Compound & Space group & System & Functional & Result \\
\hline
cubic Nb6TeS & #210 & (2,2) superlattice & HSE & mean density of states in a window of roughly ±0.4 eV centred on E_F 0.473 states/eV per atom \\
Fe2In & P-3m1 & - & HSE & mean density of states in a window of roughly ±0.4 eV centred on E_F 0.283 states/eV per atom; spin polarization near the Fermi level -25.13 %; largest on-site spin moment 2.910 μB \\
AlB2-type TiB2 & P6/mmm & - & r2SCAN+rVV10 & mean density of states in a window of roughly ±0.4 eV centred on E_F 0.136 states/eV per atom \\
Mg4Ag6InHg & P21/m & 2 + 2 superlattice & r²SCAN & mean density of states in a window of roughly ±0.4 eV centred on E_F 0.236 states/eV per atom \\
rhombohedral CrGeO2 & #166 & - & BEEF-vdW & mean density of states in a window of roughly ±0.4 eV centred on E_F 0.227 states/eV per atom; spin polarization near the Fermi level 53.28 %; largest on-site spin moment 2.810 μB \\
CrB-type VB & #63 & - & r2SCAN+rVV10 & mean density of states in a window of roughly ±0.4 eV centred on E_F 0.302 states/eV per atom \\
FeB-type TiB & - & - & LAK & mean density of states in a window of roughly ±0.4 eV centred on E_F 0.463 states/eV per atom \\
eta-AuSn4 & #68 & - & r²SCAN & mean density of states in a window of roughly ±0.4 eV centred on E_F 0.405 states/eV per atom \\
tetragonal HfZrSiGeSe8 & #82 & (1,1) superlattice & r²SCAN & mean density of states in a window of roughly ±0.4 eV centred on E_F 0.196 states/eV per atom \\
orthorhombic ScTiAu2 & #25 & (1,1) superlattice & r²SCAN & mean density of states in a window of roughly ±0.4 eV centred on E_F 0.844 states/eV per atom; spin polarization near the Fermi level 24.31 %; largest on-site spin moment 1.280 μB \\
monoclinic Ta2Te2Se3S3 & #6 & (1,1) superlattice & WC & mean density of states in a window of roughly ±0.4 eV centred on E_F 0.311 states/eV per atom \\
rhombohedral Lu4Sb2BiAs & #166 & (2,2) superlattice & SOGGA11 & mean density of states in a window of roughly ±0.4 eV centred on E_F 0.146 states/eV per atom \\
alpha-NbPd3 & - & - & r2SCAN+D3(BJ) & mean density of states in a window of roughly ±0.4 eV centred on E_F 0.466 states/eV per atom \\
cubic Nb3Rh & #223 & - & r2SCAN-L & mean density of states in a window of roughly ±0.4 eV centred on E_F 0.910 states/eV per atom \\
MgIrRuCoC & Pmmm & 3 + 3 superlattice & HSE & mean density of states in a window of roughly ±0.4 eV centred on E_F 0.335 states/eV per atom \\
orthorhombic BaCoRhAsP & #21 & (2,2) superlattice & r²SCAN & mean density of states in a window of roughly ±0.4 eV centred on E_F 0.738 states/eV per atom \\
AlB2-type MoB2 & - & - & r²SCAN & mean density of states in a window of roughly ±0.4 eV centred on E_F 0.471 states/eV per atom \\
Fe2Co2Al3Si & P4mm & 2 + 2 superlattice & DFT-LDA & mean density of states in a window of roughly ±0.4 eV centred on E_F 0.671 states/eV per atom; spin polarization near the Fermi level -9.01 %; largest on-site spin moment 0.215 μB \\
tetragonal La2Au8InAg & #115 & (1,1) superlattice & DFT-LDA & mean density of states in a window of roughly ±0.4 eV centred on E_F 0.450 states/eV per atom \\
monoclinic FeCoC & #10 & (1,1) superlattice & r²SCAN & mean density of states in a window of roughly ±0.4 eV centred on E_F 0.770 states/eV per atom; spin polarization near the Fermi level -41.61 %; largest on-site spin moment 2.032 μB \\
orthorhombic Sr4RhAu & #59 & (2,2) superlattice & GGA-PBEsol & mean density of states in a window of roughly ±0.4 eV centred on E_F 0.426 states/eV per atom \\
hexagonal SrNiS3 & #194 & - & GGA-PBEsol & mean density of states in a window of roughly ±0.4 eV centred on E_F 0.567 states/eV per atom; largest normal-mode wavenumber at the simulation cell's Brillouin-zone center 358.3 cm^-1 \\
hexagonal SnAu & #191 & (4,4) superlattice & r2SCAN-L & mean density of states in a window of roughly ±0.4 eV centred on E_F 0.385 states/eV per atom \\
tetragonal V2FeRu & #123 & (1,1) superlattice & PBEsol+SOC & mean density of states in a window of roughly ±0.4 eV centred on E_F 1.229 states/eV per atom; largest on-site spin moment 1.467 μB; largest orbital moment magnitude on any atom 0.028 μB \\
PtSiGe & P4/mmm & 2 + 2 superlattice & GGA-PBEsol & mean density of states in a window of roughly ±0.4 eV centred on E_F 0.360 states/eV per atom \\
trigonal ZrNbC & #164 & (2,2) superlattice & PBEsol+SOC & mean density of states in a window of roughly ±0.4 eV centred on E_F 0.779 states/eV per atom \\
rhombohedral NbSeS & #166 & (4,4) superlattice & GFN1-xTB (tight binding) & mean density of states in a window of roughly ±0.4 eV centred on E_F 1.094 states/eV per atom \\
tetragonal Zr8NiPtAl2 & #89 & - & HSE03 & mean density of states in a window of roughly ±0.4 eV centred on E_F 1.059 states/eV per atom \\
cubic MgCoNiIn & #216 & - & r²SCAN & mean density of states in a window of roughly ±0.4 eV centred on E_F 0.511 states/eV per atom; spin polarization near the Fermi level -20.39 %; largest on-site spin moment 1.459 μB \\
trigonal PdNi2 & #164 & - & GGA-PBEsol & mean density of states in a window of roughly ±0.4 eV centred on E_F 1.491 states/eV per atom; spin polarization near the Fermi level -63.67 %; largest on-site spin moment 0.736 μB \\
La2VWN4 & Pmmm & 3 + 3 superlattice & GGA-PBEsol & mean density of states in a window of roughly ±0.4 eV centred on E_F 0.349 states/eV per atom; Hill-averaged shear modulus G_H 128.7 GPa; VRH Young's modulus 316.1 GPa; VRH Poisson's ratio 0.228; aggregate compressional wave velocity V_P 6.491 km s⁻¹; S-wave velocity of the polycrystalline material 3.855 km s⁻¹ \\
TaNbTe4 & P3m1 & 2 + 2 superlattice & HSE06+D3(BJ) & mean density of states in a window of roughly ±0.4 eV centred on E_F 0.638 states/eV per atom \\